Calculated properties

Crystal & Space group & Theory & Density of states within about 0.4 eV of the Fermi level [states/eV per atom] \\
\hline
Ti-Ta-Zn compound Ti2TaZn6 & P6/mmm, No. 191 & PBEsol & 0.689 \\